LaBiO3 (lanthanum bismuth oxide) (space group No. 14) by HSE06 => calculated band gap 3.89 eV
Rb2SiSb2 (space group No. 72) by r2SCAN+rVV10 => calculated band gap 0.80 eV
Li3AuTe2 (lithium gold telluride) (space group No. 167) by r2SCAN+rVV10 => calculated band gap 2.07 eV
LaSb2O4Cl (space group No. 123) by HSE06 => calculated band gap 1.50 eV
AuHgGaP2 (gold mercury gallium phosphide) (space group No. 24) by r2SCAN => calculated band gap 0.00 eV
CsCdScTe3 (cesium cadmium scandium telluride) (space group No. 63) by HSE06 => calculated band gap 1.79 eV
Y3BiO4Cl4 (space group Pmm2) by r2SCAN+rVV10 => calculated band gap 4.55 eV
LiSbS2 (space group No. 43) by HSE06 => calculated band gap 1.04 eV
Rb2CaSnO4 (rubidium calcium tin oxide) (space group No. 11) by DD-r2SCANH with spin-orbit coupling => calculated band gap 6.11 eV
Mn3SnTe4 (manganese tin telluride) (space group No. 166) by r2SCAN+rVV10 => calculated band gap 0.19 eV
intermetallic YIr2Be2 (space group No. 139) by r2SCAN => calculated band gap 0.00 eV
Pt2B (platinum boride) (space group No. 194) by r2SCAN+rVV10 => calculated band gap 0.00 eV
SrZn(SeCN)4 (space group No. 120) by r2SCAN => calculated band gap 3.34 eV
Ba3In2N4 (barium indium nitride) (space group No. 52) by DD-RSH-CAM with spin-orbit coupling => calculated band gap 2.30 eV
La4O4TeS (space group P4/mmm) by HSE06 => calculated band gap 2.81 eV
rubidium hexachloroantimonate(V) (space group No. 148) by HSE06 => calculated band gap 3.27 eV
strontium diazide (space group No. 68) by HSE06 => calculated band gap 4.53 eV
CsCl-type thallium monoiodide (space group No. 221) by HSE06 => calculated band gap 2.21 eV [lab value: TlI (Cmcm): band gap = 2.8 eV]
K3GaP2 (potassium gallium phosphide) (space group No. 72) by HSE06 => calculated band gap 1.57 eV
HfNbH3 (hafnium niobium hydride) (space group No. 160) by r2SCAN => calculated band gap 0.00 eV
cesium zinc orthophosphate (space group No. 62) by HSE06 => calculated band gap 5.98 eV
HgZnF3 (space group P-31m) by HSE06 => calculated band gap 3.40 eV
Pb2Bi2Se5 (lead bismuth selenide) (space group No. 164) by HSE06 => calculated band gap 0.92 eV
intermetallic Y3MgRu2 (space group No. 123) by r2SCAN => calculated band gap 0.00 eV